Calculated properties

| Crystal | Space group | Functional | Result |
|---|---|---|---|
| Hf4Ta2TlPbB8 | Pmm2 | DFT-r2SCAN | net magnetic moment 0.00 μB per atom |
| ZrNb₂C₃ | Immm | DFT-r2SCAN | density 7.35 g/cm³; energy above competing phases 16 meV/atom; cohesive energy 7.67 eV/atom; states at Fermi level 0.31 per eV per atom |